First-principles data

Formula & Space group & System & Functional & Remark & Result \\
\hline
O6 Pb1 Sn1 Ti1 Zr1 & Imm2 & - & r2SCAN & - & cell volume per atom 13.6 Å³ per atom \\
Mg3P & Pm-3m & - & PBEsol & - & compression modulus 53 GPa \\
W2Ta2S3Se5 & P3m1 & on the lattice of W2Ti2S3Se5 & r2SCAN+rVV10 & - & D(E) averaged from about 0.4 eV below to about 0.4 eV above E_F 0.332 states/eV per atom \\
O9 Pb3 Ti2 Zr1 & Cmm2 & external pressure of 5 GPa & r2SCAN+rVV10 & - & cell volume per atom 12.8 Å³ per atom \\
Ge2 O8 Sn1 Zr1 & P2/m & - & SevenNet-0 (machine-learned potential) & - & arithmetic mean of the Voigt and Reuss shear moduli 97.27 GPa; Hill Young's modulus E_H 250.4 GPa \\
CaTlInN2 & Cm & - & PET-OMat-S (machine-learned potential) & - & E_f -0.15 eV per atom \\
lanthanum oxychloride & P4/nmm & - & PBE & - & calculated E_g^dir 4.154 eV \\
CdZrCSe & P3m1 & +1% uniaxial strain along [0001] & SevenNet-l3i5 (machine-learned potential) & - & strain-induced change in total energy 0.365 meV/atom; uniaxial stress σ (positive in tension) 0.495 GPa \\
Ba1 O3 Ta1 & Pm3̄m & - & PET-OMat-S (machine-learned potential) & - & isotropic aggregate V_P 5.736 km s⁻¹; isotropic aggregate V_S 3.101 km s⁻¹; θ_D from the mean sound velocity 427.0 K \\
Ba1 C1 Se1 Sn1 & R3m & external pressure of 2 GPa & PBE & doubtful & D(E) averaged from about 0.2 eV below to about 0.2 eV above E_F 0.338 states/eV per atom \\
In5 P3 Sb2 & Cm & - & MACE-MPA-0 (machine-learned potential) & without LO-TO splitting & highest phonon wavenumber at q = 0 (without LO–TO splitting) 309 cm-1 \\
Ir3 Pa1 & Pm3̄m & (001)-plane biaxial strain: +2.4% & PET-MAD-S 1.6 (machine-learned potential) & - & strain-induced change in total energy 26.13 meV/atom; average in-plane stress (tensile positive) 9.757 GPa \\
tetragonal lead titanate & P4mm & uniaxial [110] strain of +3%, laterally clamped & rVV10 & - & calculated E_g 1.92 eV \\
F3 La4 N3 & P2/m & - & r2SCAN & - & hole effective mass m_h* harmonically averaged over directions 1.563 mₑ \\
gallium selenide & F4̄3m & - & PBE+D3(BJ) & - & D(E) averaged from about 0.2 eV below to about 0.2 eV above E_F 0.749 states/eV per atom; avg. Fermi velocity v_F 4.108 10⁵ m/s; ΔE (vs. P63mc phase) 380.1 meV/atom \\
Cd4 Mg3 Te8 Zn1 & I4̄m2 & external pressure of 1.5 GPa & PBE & - & hole effective mass m_h* harmonically averaged over directions 0.255 mₑ \\